Computed values

| crystal | space group | theory | result | experimental value |
|---|---|---|---|---|
| manganese(II) oxide | P4/nmm, #129 | r²SCAN | maximum local magnetic moment 3.91 Bohr magnetons; net magnetization 0.00 T; energy by which FM order is favored over the best competing order -280 meV per magnetic atom | MnO (Fm-3m): ordered moment 5 μB (for Mn, neutron diffraction) |
| orthorhombic magnesium germanium nitride | - | r²SCAN | density 4.42 g/cc; energy above the lowest-energy combination of other phases -255 meV atom⁻¹; cohesive energy 4.53 eV/atom | density 4.41 g/cm³ (X-ray density, X-ray powder diffraction) |
| LaRhBi | Pnma | r²SCAN | compression modulus 89 GPa | - |
| CoSnO3 | R3c | r²SCAN+U | calculated band gap 1.6 eV | - |